NH* dissociation into H* and N* on Ru(0001) with 5.9 preadsorbed NH per nm², 1.02 nm² cell by harmonic transition-state theory on rev-vdW-DF2 (remark: this method missed its lab check on clean surfaces' barriers) -> log10 of the forward rate constant in s⁻¹ at 200 °C 1.6, log10 of the forward rate constant in s⁻¹ at 300 °C 3.6, log10 of the forward rate constant in s⁻¹ at 400 °C 5.1, base-10 logarithm of the per-site reverse rate constant in s⁻¹ at 300 °C and unit coverages 1.5
regular zinc-oxygen bond near the interface of amorphous HfO₂ on amorphous InGaZn₄O₇, 0.2 Å into the amorphous HfO2 from interface 1, total charge 0, reaction: among the atoms of Zn-O + HF, a step that breaks Zn-O, Zn-O, Hf-O, Hf-F, Hf-O, Hf-O, Hf-F, Hf-O and O-H and forms Ga-O, Hf-O, Hf-O, Hf-O, Hf-F, Hf-F and O-H by r2SCAN+rVV10 (remark: one path at one site in one model; a more direct path may be much lower; not checked against measurements) -> ΔE_TS vs. neutral site + HF(g) 0.20 eV
overlayer of CO on Si-terminated TiSi(210) (b < c < a setting), 0.97 nm² cell by r2SCAN+rVV10//rev-vdW-DF2 (remark: not checked against measurements) -> average E_ads at 1.0 adsorbates/nm², negative for exothermic adsorption -1.45 eV, average E_ads at 2.1 adsorbates/nm², negative for exothermic adsorption -1.47 eV, average E_ads at 4.1 adsorbates/nm², negative for exothermic adsorption -1.38 eV, average E_ads at 6.2 adsorbates/nm², negative for exothermic adsorption -1.34 eV, average E_ads at 8.2 adsorbates/nm², negative for exothermic adsorption -1.32 eV, average E_ads at 9.2 adsorbates/nm², negative for exothermic adsorption -1.26 eV
slab model of the orthorhombic Pca21 HfO₂ (010) surface (free-standing, 2 cation layers), polar axis c, with 2 × (O replaced by 2 F) on each face per 26 Å² cell by r2SCAN+rVV10 (remark: not checked against measurements; the film left that phase as it relaxed, and what it became depends on the search) -> excess normal force per unit width per face along the 5.04 Å cell edge (positive in tension) -0.25 N/m, excess stress per surface transverse to the 5.04 Å cell edge (positive values tensile) -1.42 N/m, magnitude of the shear component of the excess stress per face along the 5.04 Å axis 0.00 N/m
bond scission in MoO₂I₂* yielding MoO₂I* + I* on hexagonal MoSi₂(10-11) terminated by Si atoms by RPBE//rev-vdW-DF2 (remark: this method puts whole depositions too far uphill; the surface itself rearranges) -> surface reaction energy ΔE, each adsorbate in its own cell -0.54 eV
Si(111) covered with hydrogen except at the reacting site, band of the symmetric P-H stretch of PH2 bonded to Si (one mode per cell) at the reacting site after the step PH3(g) → PH2* + H* (at two neighbouring top atoms (bare Si and bare Si)), 1.2 nm² cell by r2SCAN+rVV10 (remark: not checked against measurements; this method's intensities are noisy on Si and Ge, and weak ones by twofold or more; the product may have lower forms) -> IR intensity per cell with the field normal to the surface 2.3 km/mol
amorphous In-Zn-O with In:Zn = 1:3, O atom (bonded to 2 In and 2 Zn; 3.20 Å from the defect) at an O vacancy (charge +2; the missing O was bonded to 2 In and 1 Zn; nearest metals In at 2.3 Å, Zn at 2.3 Å, In at 2.7 Å, Zn at 2.8 Å and Zn at 2.9 Å) by LAK on r2SCAN geometries (remark: such values missed their lab check; a learned potential made the glass) -> ¹⁷O C_Q 1.95 MHz
unsupported (110) nanosheet comprising 2 cationic layers of orthorhombic Pbcn-Hf₀.₅Zr₀.₅O₂, indexed on a 5.0 × 5.7 × 5.2 Å cell, Hf and Zr in alternate planes, bare by r2SCAN+rVV10 (remark: not checked against measurements; the film left that phase as it relaxed, and what it became depends on the search) -> average metal–oxygen bond distance for surface O bonded to 2 cations 1.98 Å, ⟨q_Bader⟩ of surface O_2c -1.24 e, average metal–oxygen bond distance for surface O bonded to 3 cations 2.13 Å, ⟨q_Bader⟩ of surface O_3c -1.32 e, average metal–oxygen bond distance for surface O bonded to 4 cations 2.19 Å, ⟨q_Bader⟩ of surface O_4c -1.36 e
(101) surface of α-cristobalite SiO₂ with a single-silanol density of 4.9 nm⁻², etch step (*O)2SiF2 + MeOH(g) → (*O)SiF2(OCH3) + *OH (MeOH breaking the Si-O back bond; once the site has reacted with 1 HF), 1.63 nm² cell by HSE06-D3(BJ)//r2SCAN+rVV10 -> calculated thin-slab energy gap before the reaction step, taking surface states into account 7.72 eV, E_HOMO − E_vac of the slab before reaction -9.16 eV, slab conduction band minimum (CBM) including surface states, relative to vacuum, before reaction -1.44 eV, calculated thin-slab band gap including surface states at the transition state 7.66 eV, calculated gap between the highest occupied and lowest unoccupied levels of the thin slab with adsorbed products, including surface states 7.55 eV
amorphous In-Ga-Zn-O (In:Ga:Zn = 2:2:1), O atom (bonded to 1 In and 2 Ga; 3.84 Å from the defect) at interstitial H (charge -1; as H on metal; nearest metals In at 1.7 Å, Ga at 2.5 Å, Ga at 2.6 Å, Zn at 3.2 Å and Ga at 3.3 Å) by DFT (r2SCAN) (remark: such values missed their lab check; a learned potential made the glass; usually not the lowest form at this charge; includes a lasting rearrangement of the glass) -> ¹⁷O C_Q 5.40 MHz, quadrupolar asymmetry 0.50
gaseous tetrakis(ethylmethylamido)hafnium (Hf(NEtMe)4), C atom (bonded to 2 H, N and C; one of 4 alike), isolated molecule by r2SCAN on r2SCAN+rVV10 geometries -> Bader charge on C in the ground state 0.46 e, Bader charge on C in the core-hole state, including the charge of the hole -0.69 e
thermal ALD of Rh on Rh(211) from Rh(CH2CHCH2)3, then HCOOH, doses: 10 Pa for 2 s then 100 Pa for 10 s, with 5 s purges by a mean-field microkinetic model on optB88-vdW//rev-vdW-DF2 (worse than guessing on published processes) (remark: this model missed its lab check; every site acts as a step edge in the model; the precursor already loosens a ligand as it lands; the model has no sink for the precursor's carbon, so any that stays limits growth; self-limited growth, with solid C favoured) -> net areal density of Rh atoms added per cycle at 300 °C 2.9 atoms/nm²
transition state of the gas-phase reaction Ru(EtCp)(dmpd) + SiH(NH2)3 → RuH(dmpd) + Si(NH2)3(cyclo[C(CH2CH3)CHCHCHCH]), singlet path; second reactant: a molecular model of a hydride on nitride; surface modeled: silicon nitride; dmpd: 2,4-dimethylpentadienyl by ωB97X-D3(BJ) (remark: another of the model's groups binds in the highest saddle, which may lie too low) -> length of the forming Si–C bond 2.34 Å, Mayer bond order of the forming Si-C bond 0.51
Ir-for-W substitution in a freestanding 2H-phase WSe₂ monolayer by r2SCAN+rVV10 -> charge state with the lowest formation energy at midgap E_F 0.00 e
fluorine incorporated in place of oxygen in an amorphous oxide of In, Ga and Zn in the atomic ratio 2:1:3, at an O site originally bonded to In at 2.10 Å, In at 2.10 Å, Zn at 2.17 Å, In at 2.26 Å by hybrid DFT (HSE06) (remark: a learned potential made the glass; not checked against measurements; one site in one model; in a larger cell the conduction band may take its electrons) -> E_c − ε(+/-) -1.32 eV
yttrium-doped ZrO₂ in the polar Pca2_1 phase, Y on 6.25% of cation sites with compensating V_O on 1.56% of O sites, clamped to the polar phase's (111) plane at +2% biaxial strain, in its own lowest orientation, one quasi-random Zr30Y2O63 cell by DFT-LDA (remark: not checked against measurements) -> total energy relative to the ferroelectric orthorhombic (Pca2_1) film 0.0 meV per formula unit
amorphous-phase In₂O₃, In atom (bonded to 5 O; 3.18 Å from the defect) at an O vacancy (charge +2; the missing O was bonded to 3 In; nearest metals In at 2.2 Å, In at 2.4 Å, In at 2.6 Å, In at 3.2 Å and In at 3.6 Å) by DFT (r2SCAN) (remark: such values missed their lab check, which had only other elements; a learned potential made the glass) -> ¹¹⁵In nuclear quadrupole coupling constant (C_Q) 270 MHz, quadrupolar asymmetry 0.48
amorphous InGaZnO4 of low density (5.53 g/cm³), O atom (bonded to 2 In and 1 Ga at 1.83 to 2.15 Å), defect-free, quenched sample 8 by LAK on r2SCAN geometries (remark: such values missed their lab check; a learned potential made the glass) -> ¹⁷O C_Q 3.90 MHz
tetragonal tin monophosphide [I4mm], (101) top surface, current in that plane and perpendicular to [010], single crystal with fully diffuse surfaces by r2SCAN + a Boltzmann size-effect model (remark: not checked against measurements; its bulk resistivity comes from a calculation that missed its lab check) -> thin-film resistivity at 295 K and 5 nm thickness 108 μΩ-cm, thin-film resistivity at 295 K and 10 nm thickness 73.6 μΩ-cm, thin-film resistivity at 295 K and 20 nm thickness 55.3 μΩ-cm
gaseous InH(OH)2, name: hydridodihydroxoindium by ωB97M-V//ωB97X-D3(BJ) -> In 5p character of the excess-electron orbital in the relaxed anion 41 %, In 5s character of the excess-electron orbital in the relaxed anion 26 %, O 2p character of the excess-electron orbital in the relaxed anion 14 %, H 1s character of the excess-electron orbital in the relaxed anion 10 %, fraction of the relaxed anion's excess-electron orbital outside the occupied free-atom shells 8 %, excess-electron orbital RMS radius (optimised anion) 2.1 Å
zinc blende Ga₀.₇₅Sc₀.₂₅N doped with 2.08% In on the cation sites, stress-free, one quasi-random Ga35Sc12InN48 cell by DFT (PBEsol) (remark: not checked against measurements) -> ΔE vs. wurtzite (B4) 47.8 meV per formula unit
a-SiOCN (11 at.% H, Si₄₀O₄₀N₁₈C₁₀H₁₄ supercell), reaction Si-O + H2 → Si-H + H-O of one molecule with one Si-O bond, at one 1.63 Å bond picked as typical, with the attacked Si bonded to 2 O, 1 N and 1 C, and the leaving O to 2 Si at an angle of 126° to the bond by rev-vdW-DF2 on r2SCAN+rVV10 geometries (remark: the same calculation in r2SCAN+rVV10 missed its lab check on reaction energies; the glass is a bond-switching model; the attacked bond doesn't fully break) -> Δ_rE relative to the infinitely separated molecule and glass, negative if exoergic 2.04 eV
Si dangling bond backed by two O and one Si near the SiO₂/Si(111) interface, 1.4 Å into the amorphous SiO2 from interface 1, total charge 0, reaction: Si• + NH3 → Si-NH2 + H by LC-ωPBE (remark: one path at one site in one model; the released atom ends up bonded, not free; an end point may not be fully relaxed; the path dips below its end; not checked against measurements) -> reaction energy ΔE_r (E_FS − E_IS) -0.86 eV
clean (001) surface of C54-TiSi₂, tricarbonyl(trimethylenemethane)ruthenium adsorbed on a full inhibitor layer of butanal (bound by butanal → C4H7O* + H*; 3.8 per nm²), less one molecule per cell,, 1.57 nm² cell by transition-state theory on rev-vdW-DF2//r2SCAN+rVV10 (remark: not checked against measurements; the inhibitors move aside, over an unknown barrier; the slab has a lower form; with estimated vibrations) -> Arrhenius desorption activation energy of the intact molecule at 250 °C 0.59 eV, log10 of the molecular desorption rate constant in s⁻¹ at 150 °C 10.5, log10 of the molecular desorption rate constant in s⁻¹ at 250 °C 11.9, log10 of the molecular desorption rate constant in s⁻¹ at 350 °C 12.8